Calculated properties

Within harmonic transition-state theory on optB88-vdW//rev-vdW-DF2, the reaction Ru(acac)2(CO)2* → Ru(CH3C(O)CHC(CH2)O)(acac)(CO)2* + H* on Ru(0001) precovered with 3.8 NH per nm² (1.59 nm² cell, acac: acetylacetonate) (remark: the same calculation in rev-vdW-DF2 missed its lab check on clean surfaces' barriers; any barrier to entering the layer is left out; may be too fast, as any rise to the separated fragments isn't counted) is found to have a common logarithm of the reaction probability per surface collision from the gas phase at 300 °C, layer blocking not included of 0.0.
Within harmonic transition-state theory on r2SCAN+rVV10//rev-vdW-DF2, the reaction MoO2I2* → MoOI2* + O* on Mo(110) precovered with 10.7 H per nm² (1.12 nm² cell) (remark: the same calculation in rev-vdW-DF2 missed its lab check on clean surfaces' barriers; may be too fast, as any rise to the separated fragments isn't counted) is found to have a common logarithm of the reaction probability per surface collision from the gas phase at 300 °C, layer blocking not included of 0.0.